Relaxed structures from a DFT study of the aqueous equilibrium [La(C6H5O2)(H2O)7]²⁺ ⇌ [La(C6H4O2)(H2O)6]⁺ + H2O + H⁺; ligand, in any protonation state: catecholate

They can include metastable forms and fragments. Learned potentials proposed many of the starting structures.

A dissolved species (6 C, 21 H, 1 La and 10 O atoms, charge +2, singlet), relaxed in B3LYP-D4 in a continuum of water:
38
pbc="F F F"
La -0.782 -0.97 -0.902
O 0.833 0.716 -0.253
C 1.495 1.271 0.75
C 2.903 1.366 0.755
C 3.599 1.974 1.805
C 2.904 2.511 2.893
C 1.506 2.425 2.921
C 0.817 1.818 1.873
O -0.564 1.703 1.891
H 3.442 0.951 -0.102
H 4.69 2.03 1.769
H 3.436 2.99 3.718
H 0.936 2.831 3.762
O -0.915 -1.055 1.744
O -1.169 -3.614 -0.938
O 0.661 -1.684 -3.029
O -0.019 1.145 -2.701
O -2.268 1.159 -0.264
O -2.387 -0.945 -3.009
O 1.407 -2.3 -0.082
O -3.295 -1.652 -0.223
H -1.981 -3.917 -1.374
H 0.473 1.357 -1.872
H 0.817 -0.835 -3.476
H -1.758 -1.397 2.077
H -2.265 1.827 -0.967
H -2.219 -0.265 -3.68
H -3.712 -0.868 0.169
H 1.256 -2.971 0.601
H -0.903 -0.103 1.985
H -0.457 -4.142 -1.333
H -0.681 1.847 -2.795
H -3.389 -2.349 0.445
H -3.33 -0.867 -2.794
H -1.718 1.538 0.455
H 1.543 -2.02 -2.806
H 2.025 -1.669 0.32
H -0.931 2.162 2.665

A dissolved species (6 C, 19 H, 1 La and 9 O atoms, charge +2, singlet), relaxed in B3LYP-D4 in a continuum of water:
35
pbc="F F F"
La 1.505 0.341 0.199
O -1.647 -0.623 -1.828
C -2.535 -0.697 -0.765
C -3.872 -1.034 -0.962
C -4.753 -1.106 0.125
C -4.272 -0.836 1.41
C -2.929 -0.498 1.604
C -2.016 -0.416 0.529
O -0.748 -0.097 0.712
H -4.22 -1.241 -1.979
H -5.8 -1.371 -0.038
H -4.944 -0.888 2.271
H -2.549 -0.287 2.608
O 3.08 2.232 -0.83
O 2.027 -1.864 1.576
O 0.276 1.404 -1.882
O 0.621 2.678 1.142
O 0.885 -1.712 -1.365
O 2.933 0.965 2.336
O 3.823 -0.665 -0.692
H -0.347 2.741 1.119
H 0.752 1.394 -2.727
H 3.127 1.908 2.454
H 4.106 -0.405 -1.583
H 1.397 -1.805 -2.183
H 1.476 -2.625 1.333
H 2.722 3.133 -0.86
H -0.029 -1.489 -1.647
H 3.902 -1.631 -0.672
H -2.101 -0.832 -2.661
H 1.94 -1.787 2.54
H 3.958 2.321 -0.426
H 0.937 3.48 0.696
H 3.785 0.513 2.447
H -0.487 0.797 -2.001

A dissolved species (6 C, 17 H, 1 La and 8 O atoms, charge +2, singlet), relaxed in B3LYP-D4 in a continuum of water:
32
pbc="F F F"
La 0.66 0.341 -1.156
O -0.71 0.784 1.085
C -1.018 -0.325 1.852
C -1.567 -0.24 3.125
C -1.85 -1.417 3.836
C -1.577 -2.656 3.249
C -1.023 -2.731 1.964
C -0.725 -1.567 1.229
O -0.195 -1.579 0.013
H -1.77 0.744 3.557
H -2.281 -1.356 4.838
H -1.794 -3.579 3.795
H -0.807 -3.701 1.507
O 1.048 1.569 -3.51
O 3.045 -0.44 -1.973
O -0.009 -1.273 -3.137
O 2.316 0.316 0.91
O 1.018 2.894 -0.564
O -1.635 1.459 -1.798
H -0.896 1.614 1.55
H 0.418 1.379 -4.222
H 1.095 2.537 -3.469
H 3.391 -0.056 -2.794
H 3.78 -0.405 -1.341
H -0.361 -0.871 -3.947
H -0.634 -1.981 -2.912
H 3.058 0.941 0.918
H 1.855 0.457 1.752
H 1.224 3.083 0.365
H 0.284 3.489 -0.787
H -2.385 1.229 -1.228
H -1.956 1.34 -2.706

A dissolved species (6 C, 15 H, 1 La and 7 O atoms, charge +2, singlet), relaxed in B3LYP-D4 in a continuum of water:
29
pbc="F F F"
La -0.261 -0.134 1.384
O 1.161 0.407 -0.755
C 0.516 0.384 -1.979
C 1.16 0.628 -3.186
C 0.425 0.582 -4.38
C -0.943 0.292 -4.336
C -1.582 0.048 -3.114
C -0.869 0.088 -1.9
O -1.419 -0.135 -0.711
H 2.231 0.851 -3.187
H 0.924 0.772 -5.333
H -1.523 0.253 -5.262
H -2.652 -0.178 -3.079
O -1.225 -2.563 1.602
O 2.078 -1.283 1.707
O -0.284 -0.596 4.022
O -2.123 1.47 2.252
O 1.173 1.945 2.109
H 2.103 0.626 -0.837
H -1.446 -3.024 0.778
H -0.756 -3.216 2.146
H 2.482 -1.707 0.932
H 2.176 -1.922 2.43
H -0.521 -1.479 4.346
H 0.52 -0.356 4.509
H -2.432 2.178 1.665
H -2.038 1.878 3.128
H 0.986 2.342 2.974
H 2.138 1.849 2.074

A dissolved species (6 C, 21 H, 1 La and 10 O atoms, charge +2, singlet), relaxed in B3LYP-D4 in a continuum of water:
38
pbc="F F F"
La -0.999 -0.907 -0.762
O 0.979 0.031 0.307
C 1.709 0.916 0.965
C 2.998 0.601 1.45
C 3.777 1.532 2.144
C 3.291 2.822 2.38
C 2.016 3.165 1.912
C 1.243 2.235 1.221
O -0.021 2.561 0.755
H 3.375 -0.408 1.263
H 4.77 1.244 2.501
H 3.89 3.558 2.921
H 1.609 4.167 2.082
O -0.961 -2.312 1.505
O -1.345 -3.397 -1.65
O 0.478 -0.938 -2.983
O -0.852 1.567 -1.7
O -2.048 0.713 1.057
O -2.626 -0.737 -2.874
O 1.362 -2.423 -0.546
O -3.464 -1.664 -0.066
H -1.786 -3.454 -2.513
H -0.534 2.081 -0.926
H 0.783 -0.059 -3.257
H -1.806 -2.308 1.981
H -2.117 0.32 1.941
H -2.278 -0.263 -3.646
H -4.083 -0.943 0.13
H 1.299 -3.101 0.143
H -0.304 -2.008 2.151
H -0.506 -3.87 -1.765
H -1.692 1.976 -1.959
H -3.932 -2.234 -0.697
H -3.497 -0.344 -2.708
H -1.373 1.422 1.132
H 1.287 -1.439 -2.792
H 1.593 -1.584 -0.071
H -0.235 3.483 0.973

A dissolved species (6 C, 19 H, 1 La and 9 O atoms, charge +2, singlet), relaxed in B3LYP-D4 in a continuum of water:
35
pbc="F F F"
La -0.665 -0.573 -1.295
O 0.434 -0.363 0.782
C 0.978 0.237 1.825
C 1.257 -0.457 3.023
C 1.834 0.176 4.129
C 2.153 1.536 4.075
C 1.889 2.253 2.901
C 1.316 1.618 1.802
O 1.043 2.313 0.632
H 1.006 -1.521 3.062
H 2.033 -0.4 5.037
H 2.603 2.041 4.933
H 2.127 3.319 2.831
O -1.543 -2.349 -3.121
O -1.44 1.841 -0.519
O -1.209 0.704 -3.551
O 1.377 1.025 -1.828
O 1.354 -2.128 -1.999
O -3.323 -0.576 -1.212
O -1.325 -2.813 -0.032
H 1.327 3.238 0.716
H -1.09 -3.206 -3.151
H -2.486 -2.566 -3.062
H -2.177 1.858 0.111
H -0.655 2.152 -0.016
H -1.39 1.654 -3.48
H -1.934 0.347 -4.088
H 1.415 1.577 -1.016
H 1.253 1.646 -2.562
H 2.218 -1.874 -1.637
H 1.262 -3.072 -1.796
H -3.72 -1.216 -0.601
H -3.748 0.271 -1.002
H -1.444 -3.608 -0.576
H -0.729 -3.081 0.685

A dissolved species (6 C, 17 H, 1 La and 8 O atoms, charge +2, singlet), relaxed in B3LYP-D4 in a continuum of water:
32
pbc="F F F"
La 1.245 -1.214 0.151
O -2.268 0.313 0.324
C -1.963 1.542 -0.24
C -2.933 2.533 -0.379
C -2.606 3.772 -0.944
C -1.293 4.003 -1.367
C -0.323 3.005 -1.228
C -0.622 1.746 -0.665
O 0.3 0.804 -0.541
H -3.952 2.324 -0.038
H -3.373 4.542 -1.05
H -1.019 4.964 -1.809
H 0.705 3.181 -1.558
O 1.626 -3.003 -1.735
O 3.622 -0.804 -0.924
O -0.464 -0.799 2.126
O -1.111 -1.978 -0.745
O 1.142 -3.453 1.555
O 2.786 -0.575 2.19
H 2.689 0.326 2.538
H 4.162 -0.09 -0.549
H -1.494 -2.784 -0.366
H 0.922 -3.65 -1.897
H 0.372 -3.585 2.13
H -0.15 -0.206 2.826
H -3.21 0.273 0.558
H 2.718 -1.154 2.967
H -1.687 -1.239 -0.446
H 1.247 -4.288 1.073
H -1.183 -0.313 1.666
H 3.665 -0.679 -1.886
H 2.452 -3.513 -1.736

A dissolved species (6 C, 15 H, 1 La and 7 O atoms, charge +2, singlet), relaxed in B3LYP-D4 in a continuum of water:
29
pbc="F F F"
La 0.594 -0.483 -1.336
O -0.979 1.029 0.167
C -0.856 0.907 1.539
C -1.633 1.623 2.441
C -1.438 1.437 3.818
C -0.466 0.534 4.26
C 0.311 -0.184 3.342
C 0.136 -0.018 1.954
O 0.843 -0.671 1.037
H -2.385 2.323 2.064
H -2.045 1.998 4.533
H -0.307 0.385 5.331
H 1.071 -0.89 3.688
O 1.225 -2.103 -3.316
O -1.225 -2.321 -0.934
O 3.209 -0.83 -1.308
O 1.274 1.932 -2.059
O -1.415 0.121 -2.923
H 1.634 2.068 -2.95
H -2.311 -0.011 -2.572
H -1.349 -3.01 -1.606
H 0.505 -2.503 -3.829
H 3.7 -0.347 -0.624
H 3.698 -0.672 -2.132
H 0.623 2.642 -1.933
H -1.173 -2.794 -0.088
H -1.671 1.659 -0.087
H 1.855 -2.824 -3.153
H -1.425 1.004 -3.324

A dissolved species with 12 outer waters (6 C, 41 H, 1 La and 20 O atoms, charge +2, singlet), relaxed in B3LYP-D4 in a continuum of water:
68
pbc="F F F"
La -0.167 -0.556 -0.311
O -1.92 -0.105 1.687
C -1.961 -1.116 2.626
C -2.412 -0.923 3.929
C -2.438 -2.007 4.819
C -2.019 -3.268 4.385
C -1.569 -3.455 3.071
C -1.523 -2.383 2.16
O -1.102 -2.502 0.902
H -2.742 0.07 4.242
H -2.788 -1.86 5.844
H -2.04 -4.118 5.072
H -1.238 -4.439 2.729
O 1.001 0.529 -2.466
O 1.894 -2.066 -0.93
O -1.074 -2.108 -2.173
O 1.393 -0.705 1.804
O 0.604 1.905 0.449
O -2.018 1.01 -1.4
H -2.019 0.803 2.095
H 0.357 1.008 -3.031
H 1.695 1.16 -2.157
H 2.013 -2.097 -1.901
H 2.666 -1.56 -0.576
H -1.101 -1.918 -3.136
H -1.951 -2.462 -1.897
H 2.293 -0.532 1.438
H 1.193 0.035 2.413
H 0.718 1.905 1.426
H -0.109 2.56 0.273
H -2.889 0.594 -1.205
H -1.898 1.048 -2.379
O -2.007 2.376 2.586
H -2.778 2.689 3.081
H -2.003 2.858 1.724
O 1.863 -1.657 -3.776
H 2.686 -1.546 -4.276
H 1.664 -0.77 -3.379
O 2.865 1.904 -1.062
H 2.126 2.108 -0.442
H 3.359 2.741 -1.216
O -4.054 -0.334 -0.164
H -4.904 0.027 0.129
H -3.442 -0.235 0.598
O -1.216 1.105 -4.002
H -1.459 1.746 -4.686
H -1.113 0.233 -4.454
O -3.224 -2.986 -0.717
H -2.474 -2.906 -0.07
H -3.709 -2.145 -0.587
O 4.35 4.183 -1.555
H 4.624 4.65 -0.75
H 3.882 4.855 -2.076
O -0.675 -1.45 -4.823
H 0.286 -1.62 -4.681
H -0.94 -1.973 -5.594
O 3.653 -0.372 0.285
H 4.61 -0.468 0.499
H 3.543 0.48 -0.199
O 6.311 -0.768 0.941
H 6.709 -0.054 1.463
H 6.89 -0.852 0.166
O 0.589 1.619 3.2
H -0.336 1.949 3.208
H 1.089 2.193 3.798
O -1.725 3.29 0.034
H -1.962 2.557 -0.588
H -1.925 4.123 -0.419

A dissolved species with 12 outer waters (6 C, 41 H, 1 La and 20 O atoms, charge +2, singlet), relaxed in B3LYP-D4 in a continuum of water:
68
pbc="F F F"
La 0.393 -0.566 -0.573
O -1.337 -0.242 1.503
C -1.368 -1.319 2.37
C -1.864 -1.223 3.667
C -1.866 -2.355 4.495
C -1.387 -3.572 3.998
C -0.901 -3.665 2.688
C -0.874 -2.538 1.844
O -0.403 -2.563 0.601
H -2.243 -0.262 4.025
H -2.247 -2.282 5.517
H -1.389 -4.461 4.635
H -0.52 -4.614 2.301
O 1.124 0.459 -2.979
O 2.852 -1.413 -0.947
O 0.075 -2.355 -2.467
O 1.793 -0.497 1.651
O 0.51 1.982 0.181
O -1.771 0.411 -1.751
H -1.183 0.622 1.992
H 0.546 0.414 -3.771
H 1.397 1.412 -2.93
H 3.119 -1.391 -1.896
H 3.46 -0.793 -0.483
H -0.694 -2.108 -3.027
H -0.124 -3.244 -2.088
H 2.68 -0.111 1.485
H 1.505 -0.175 2.532
H 0.125 2.11 1.081
H -0.048 2.504 -0.444
H -2.564 0.342 -1.163
H -1.968 -0.137 -2.549
O -0.963 3.023 -1.876
H -1.37 2.124 -1.956
H -1.695 3.648 -1.778
O -0.344 0.408 -5.371
H 0.181 0.084 -6.12
H -0.689 1.27 -5.656
O -3.716 0.106 0.127
H -2.962 -0.002 0.749
H -4.166 0.916 0.413
O 3.247 -1.128 -3.656
H 4.022 -0.599 -3.896
H 2.514 -0.476 -3.53
O -0.608 1.986 2.666
H -0.036 1.587 3.358
H -1.259 2.578 3.115
O 3.025 2.824 -0.329
H 2.116 2.578 -0.014
H 3.257 3.636 0.147
O -0.315 -4.644 -0.986
H -0.387 -3.94 -0.273
H -1.194 -5.047 -1.041
O -1.976 -1.214 -3.935
H -2.775 -1.563 -4.358
H -1.5 -0.682 -4.615
O 0.991 0.364 4.193
H 0.441 -0.321 4.609
H 1.679 0.576 4.843
O 1.693 3.118 -2.814
H 0.776 3.28 -2.508
H 2.239 3.146 -1.999
O 4.139 0.498 0.582
H 3.88 1.399 0.264
H 5.043 0.571 0.923
O -2.441 3.592 3.899
H -3.349 3.395 3.618
H -2.327 4.536 3.707

A dissolved species with 12 outer waters (6 C, 45 H, 1 La and 22 O atoms, charge +2, singlet), relaxed in B3LYP-D4 in a continuum of water:
74
pbc="F F F"
La 0.152 -0.447 -0.437
O 1.979 1.027 0.461
C 2.515 1.825 1.377
C 3.87 2.214 1.303
C 4.452 3.061 2.251
C 3.691 3.551 3.317
C 2.345 3.181 3.419
C 1.769 2.336 2.472
O 0.439 1.958 2.571
H 4.461 1.829 0.467
H 5.505 3.337 2.154
H 4.132 4.214 4.064
H 1.724 3.548 4.243
O 0.215 -0.774 2.208
O 0.123 -3.144 -0.49
O 1.118 -1.359 -2.714
O 1.124 1.754 -1.92
O -1.17 1.739 0.347
O -1.589 -0.176 -2.37
O 2.707 -1.526 0.168
O -2.237 -1.344 0.397
H -0.671 -3.279 -1.067
H 1.681 1.799 -1.108
H 1.413 -0.693 -3.371
H -0.564 -1.247 2.585
H -1.096 2.478 -0.307
H -1.323 0.162 -3.257
H -2.887 -0.617 0.527
H 2.675 -1.949 1.057
H 0.21 0.147 2.545
H 0.883 -3.459 -1.004
H 0.477 2.495 -1.859
H -2.175 -1.807 1.269
H -2.493 0.189 -2.225
H -0.64 1.998 1.133
H 1.871 -1.984 -2.6
H 2.858 -0.568 0.339
H 0.028 2.373 3.346
O -2.252 -2.927 -1.848
H -2.491 -2.492 -0.999
H -1.99 -2.148 -2.378
O 2.207 -2.54 2.684
H 1.537 -1.814 2.703
H 2.778 -2.407 3.455
O -1.763 -2.521 2.784
H -2.378 -2.746 3.521
H -1.168 -3.295 2.634
O -0.967 0.926 -4.825
H 0.022 0.933 -4.826
H -1.233 0.429 -5.613
O 0.14 -4.355 2.036
H 0.099 -4.032 1.108
H 0.923 -3.886 2.397
O -3.724 0.979 0.612
H -4.238 1.331 1.353
H -2.83 1.409 0.645
O -0.91 3.557 -1.654
H -1.565 3.378 -2.386
H -0.844 4.519 -1.562
O -4.07 0.993 -2.068
H -4.124 1.038 -1.082
H -4.843 0.488 -2.361
O 1.699 0.832 -4.334
H 1.656 1.327 -3.475
H 2.493 1.133 -4.8
O -3.489 -3.162 4.839
H -4.414 -3.219 4.554
H -3.498 -2.516 5.564
O -2.618 2.838 -3.596
H -2.05 2.227 -4.113
H -3.218 2.243 -3.095
O 3.267 -2.954 -2.069
H 3.194 -2.512 -1.189
H 3.088 -3.892 -1.903

A dissolved species with 12 outer waters (6 C, 45 H, 1 La and 22 O atoms, charge +2, singlet), relaxed in B3LYP-D4 in a continuum of water:
74
pbc="F F F"
La -0.015 -0.739 -0.371
O 1.455 1.132 0.094
C 2.185 1.496 1.145
C 3.593 1.448 1.123
C 4.36 1.802 2.239
C 3.732 2.226 3.413
C 2.333 2.298 3.459
C 1.57 1.946 2.345
O 0.192 1.972 2.376
H 4.077 1.114 0.2
H 5.451 1.745 2.187
H 4.318 2.504 4.292
H 1.824 2.624 4.369
O 0.027 -0.785 2.292
O 0.052 -3.407 -0.516
O 1.229 -1.231 -2.599
O 1.34 2.832 -1.94
O -1.494 1.431 0.245
O -1.663 -0.631 -2.401
O 2.507 -1.699 0.227
O -2.394 -1.726 0.476
H -0.753 -3.595 -1.057
H 1.42 2.217 -1.157
H 1.577 -0.47 -3.12
H -0.665 -1.359 2.694
H -1.464 2.139 -0.449
H -1.339 -0.246 -3.25
H -3.074 -1.022 0.573
H 2.632 -1.703 1.211
H -0.161 0.146 2.533
H 0.834 -3.677 -1.047
H 0.392 3.093 -1.934
H -2.299 -2.133 1.368
H -2.584 -0.294 -2.299
H -0.938 1.761 0.987
H 1.903 -1.936 -2.575
H 3.077 -0.979 -0.085
H -0.158 2.418 3.195
O 2.583 -1.507 2.938
H 3.094 -0.704 3.123
H 1.649 -1.197 2.85
O 1.706 1.103 -3.923
H 1.618 1.809 -3.215
H 2.433 1.376 -4.503
O 2.533 -3.57 -1.727
H 2.775 -3.042 -0.93
H 3.206 -4.259 -1.822
O -2.386 -3.319 -1.79
H -2.617 -2.893 -0.934
H -2.12 -2.537 -2.317
O -1.726 -2.752 2.932
H -2.237 -3.026 3.707
H -1.099 -3.491 2.713
O 0.079 -4.524 1.996
H 0.107 -4.158 1.078
H 0.957 -4.343 2.365
O -0.861 3.191 4.516
H -1.829 3.243 4.459
H -0.688 2.718 5.345
O -4.203 0.406 -2.177
H -4.299 0.485 -1.196
H -4.934 -0.154 -2.478
O -3.986 0.53 0.522
H -4.546 0.91 1.214
H -3.118 1.012 0.549
O -2.859 2.321 -3.724
H -2.174 1.764 -4.158
H -3.417 1.682 -3.23
O -0.853 0.639 -4.697
H 0.105 0.84 -4.541
H -0.898 0.179 -5.548
O -1.396 3.328 -1.705
H -1.961 3.021 -2.468
H -1.72 4.21 -1.468
